* MoCo2Ni (I4/mmm): EAM (force field) (remark: doubtful: it relaxed to a cell whose proportions differ from the given one's by over 8%) lowest Γ-point phonon frequency excluding acoustic modes (imaginary reported as negative) 140.3 cm-1